First-principles data

With PBEsol on HSE06 geometries, we obtain for the (Y_Al + Nᵢ) complex in wurtzite AlN (charge 0, spin 1/2, about Cs symmetry, nucleus: N with 1 N at 1.34 Å, 2 Al at 1.79 to 1.91 Å and 1 Y at 2.29 Å, part of the defect and with the most spin, mean of 2 alike) an isotropic part of the nitrogen-14 hyperfine tensor of 7.47 MHz, a dipolar hyperfine coupling T of ¹⁴N (A∥ = A_iso + 2T) of 18.8 MHz, a ¹⁴N nuclear quadrupole coupling constant of -3.88 MHz and an integrated spin magnetization in the atom's Voronoi volume of 0.363 electrons.